Computed values

We ran r²SCAN on the Ca1 Pd2 Si1(110) surface in Pnma, #62 and found that its work function φ is 3.64 eV.
We ran r²SCAN on the L21 Co2MnAl(210) surface and found that its work function φ is 4.34 eV.